- monoclinic Cd₂Zn₂Te₃Se (C2, no. 5): r2SCAN's bands fitted to HSE06's (with spin-orbit coupling) HSE06 band gap of the underlying bands, including spin–orbit coupling 1.54 eV
- CaIn2P2 (P63/mmc): r2SCAN's bands fitted to HSE06's (with spin-orbit coupling) HSE06 band gap of the underlying bands, including spin–orbit coupling 1.16 eV
- rhombohedral Bi₂GeTe₄ (R3̄m, no. 166): r2SCAN's bands fitted to HSE06's (with spin-orbit coupling) HSE06 band gap of the underlying bands, including spin–orbit coupling 0.08 eV
- tetradymite (Bi2Te2S) (R-3m): r2SCAN's bands fitted to HSE06's (with spin-orbit coupling) HSE06 band gap of the underlying bands, including spin–orbit coupling 0.18 eV
- trigonal CaZn₂P₂ (P3̄m1, no. 164), temperature: 600, bands: hse06, carriers: holes, doping: 19: r2SCAN's bands fitted to HSE06's (with spin-orbit coupling) HSE06 band gap of the underlying bands, including spin–orbit coupling 1.51 eV
- orthorhombic MgCd₂Se₂S (Cmc2₁, no. 36): r2SCAN's bands fitted to HSE06's (with spin-orbit coupling) HSE06 band gap of the underlying bands, including spin–orbit coupling 2.37 eV
- monoclinic InSb₃Te₆ (P2₁/m, no. 11): r2SCAN's bands fitted to HSE06's (with spin-orbit coupling) HSE06 band gap of the underlying bands, including spin–orbit coupling 0.31 eV
- tetragonal cadmium indium selenide (I4̄2m, no. 121): r2SCAN's bands fitted to HSE06's (with spin-orbit coupling) HSE06 band gap of the underlying bands, including spin–orbit coupling 1.55 eV
- tetragonal Cd₅OS₄ (I4̄m2, no. 119): r2SCAN's bands fitted to HSE06's (with spin-orbit coupling) HSE06 band gap of the underlying bands, including spin–orbit coupling 1.70 eV
- orthorhombic AgZnGaS₃ (C222₁, no. 20), temperature: 600, bands: hse06, carriers: holes, doping: 19: r2SCAN's bands fitted to HSE06's (with spin-orbit coupling) HSE06 band gap of the underlying bands, including spin–orbit coupling 2.43 eV
- Zn3SeS2 (Cc): r2SCAN's bands fitted to HSE06's (with spin-orbit coupling) HSE06 band gap of the underlying bands, including spin–orbit coupling 2.92 eV
- orthorhombic BiInS₃ (Pnma, no. 62), temperature: 600, bands: hse06, carriers: electrons, doping: 19: r2SCAN's bands fitted to HSE06's (with spin-orbit coupling) HSE06 band gap of the underlying bands, including spin–orbit coupling 1.83 eV
- Na3SbO4 (P2/c): r2SCAN's bands fitted to HSE06's (with spin-orbit coupling) HSE06 band gap of the underlying bands, including spin–orbit coupling 4.16 eV
- B1 indium nitride: r2SCAN's bands fitted to HSE06's (with spin-orbit coupling) HSE06 band gap of the underlying bands, including spin–orbit coupling 0.96 eV
- tetragonal NaAlSe₂ (I4/mcm, no. 140): r2SCAN's bands fitted to HSE06's (with spin-orbit coupling) HSE06 band gap of the underlying bands, including spin–orbit coupling 3.21 eV
- tetragonal CuZn₂GaTe₄ (I4̄2m, no. 121): r2SCAN's bands fitted to HSE06's (with spin-orbit coupling) HSE06 band gap of the underlying bands, including spin–orbit coupling 1.64 eV
- monoclinic Ga₄SnSe₇ (Pc, no. 7): r2SCAN's bands fitted to HSE06's (with spin-orbit coupling) HSE06 band gap of the underlying bands, including spin–orbit coupling 2.57 eV
- orthorhombic BaSnS₃ (Pnma, no. 62): r2SCAN's bands fitted to HSE06's (with spin-orbit coupling) HSE06 band gap of the underlying bands, including spin–orbit coupling 1.72 eV
- MgZnSe2 (P-4m2): r2SCAN's bands fitted to HSE06's (with spin-orbit coupling) HSE06 band gap of the underlying bands, including spin–orbit coupling 2.80 eV
- orthorhombic K₂ZnO₂ (Ibam, no. 72): r2SCAN's bands fitted to HSE06's (with spin-orbit coupling) HSE06 band gap of the underlying bands, including spin–orbit coupling 3.62 eV
- orthorhombic ScInS₃ (Cmc2₁, no. 36): r2SCAN's bands fitted to HSE06's (with spin-orbit coupling) HSE06 band gap of the underlying bands, including spin–orbit coupling 2.79 eV
- tetragonal In₃AlSb₄ (I4̄2m, no. 121): r2SCAN's bands fitted to HSE06's (with spin-orbit coupling) HSE06 band gap of the underlying bands, including spin–orbit coupling 0.64 eV
- Lu6WO12 (R-3), temperature: 900, bands: hse06, carriers: electrons, doping: 19: r2SCAN's bands fitted to HSE06's (with spin-orbit coupling) HSE06 band gap of the underlying bands, including spin–orbit coupling 4.39 eV
- Cd3Se2S (Cc): r2SCAN's bands fitted to HSE06's (with spin-orbit coupling) HSE06 band gap of the underlying bands, including spin–orbit coupling 1.56 eV
- monoclinic Sr₂SiS₄ (P2₁/m, no. 11): r2SCAN's bands fitted to HSE06's (with spin-orbit coupling) HSE06 band gap of the underlying bands, including spin–orbit coupling 3.95 eV
- monoclinic CdSbP (C2, no. 5): r2SCAN's bands fitted to HSE06's (with spin-orbit coupling) HSE06 band gap of the underlying bands, including spin–orbit coupling 0.69 eV
- tetragonal potassium uranate (I4/mmm, no. 139): r2SCAN's bands fitted to HSE06's (with spin-orbit coupling) HSE06 band gap of the underlying bands, including spin–orbit coupling 3.20 eV
- monoclinic AgBi₂Se₃Cl (C2/m, no. 12), temperature: 900, bands: hse06, carriers: electrons, doping: 19: r2SCAN's bands fitted to HSE06's (with spin-orbit coupling) HSE06 band gap of the underlying bands, including spin–orbit coupling 0.59 eV
- monoclinic tantalum tetraiodide (C2/m, no. 12): r2SCAN's bands fitted to HSE06's (with spin-orbit coupling) HSE06 band gap of the underlying bands, including spin–orbit coupling 0.75 eV
- cubic antiperovskite Ca₃BiN, temperature: 600, bands: hse06, carriers: electrons, doping: 19: r2SCAN's bands fitted to HSE06's (with spin-orbit coupling) HSE06 band gap of the underlying bands, including spin–orbit coupling 0.63 eV
- tetragonal Tl₂MgSnTe₄ (I4̄2m, no. 121): r2SCAN's bands fitted to HSE06's (with spin-orbit coupling) HSE06 band gap of the underlying bands, including spin–orbit coupling 0.79 eV
- hexagonal Sr₃AsP₂ (P6̄2m, no. 189): r2SCAN's bands fitted to HSE06's (with spin-orbit coupling) HSE06 band gap of the underlying bands, including spin–orbit coupling 1.01 eV